According to binary-encounter-Bethe (BEB) theory on Hartree-Fock orbitals with an ωB97M-V threshold, gaseous SbF5 (name: antimony pentafluoride) (remark: not checked against measurements; its ionization threshold is unsure) has a total electron-impact ionization cross section Q_ion(500 eV) of 4.61 Å² and a total electron-impact ionization cross section Q_ion(1000 eV) of 2.97 Å².

At the binary-encounter-Bethe (BEB) theory on Hartree-Fock orbitals with an ωB97M-V threshold level, gaseous BF3 (name: boron trifluoride) (remark: not checked against measurements; its ionization threshold is unsure) shows a total electron-impact ionization cross section Q_ion(500 eV) of 2.69 Å² and a total electron-impact ionization cross section Q_ion(1000 eV) of 1.74 Å².

According to binary-encounter-Bethe (BEB) theory on Hartree-Fock orbitals with an ωB97M-V threshold, gaseous WF6 (name: tungsten hexafluoride) (remark: not checked against measurements; Hartree-Fock's electronic state may differ from DFT's) has a total electron-impact ionization cross section Q_ion(500 eV) of 5.67 Å² and a total electron-impact ionization cross section Q_ion(1000 eV) of 3.67 Å².

At the binary-encounter-Bethe (BEB) theory on Hartree-Fock orbitals with an ωB97M-V threshold level, gaseous ZrF4 (name: zirconium tetrafluoride) (remark: not checked against measurements; Hartree-Fock's electronic state may differ from DFT's) shows a total electron-impact ionization cross section Q_ion(500 eV) of 4.71 Å² and a total electron-impact ionization cross section Q_ion(1000 eV) of 3.01 Å².

At the binary-encounter-Bethe (BEB) theory on Hartree-Fock orbitals with an ωB97M-V threshold level, gaseous HF (name: hydrogen fluoride) (remark: not checked against measurements) shows a total electron-impact ionization cross section Q_ion(500 eV) of 1.04 Å² and a total electron-impact ionization cross section Q_ion(1000 eV) of 0.664 Å².